| Compound | Space group | System | Theory | Result |
|---|---|---|---|---|
| In2O3 | Pbcn | (100) surface, 4.0 Å film | DFT-PBEsol | average nearest-neighbor distance 2.096 Å; film thickness (nucleus to nucleus) 2.498 Å; min. internuclear distance 2.089 Å |
| NiAl | R3̄m, #166 | Li_Ni, 1 of 16 replaced | DFT-PBE | cell parameter a 2.735 Å; c-axis lattice parameter 11.77 Å; average distance from the impurity site to the 12 nearest atoms 2.658 Å; ΔV/V (per-atom volumes) 0.834 % |